DFT results

Crystal; Symmetry; System; Method; ΔV_rel(Ne_i) [Å^3]; Change in total cell magnetisation on addition of one neon atom [μB]
Ni7PtSi8 (nickel platinum silicide); P-1; interstitial Ne atom (Ne(i)); r2SCAN; 18.6; 0.00
Ni2B; I4/mcm; interstitial Ne; r2SCAN; 22.2; 0.00
B2Co9Si4; I-42m; interstitial Ne atom (Ne(i)); r2SCAN; 12.9; 2.36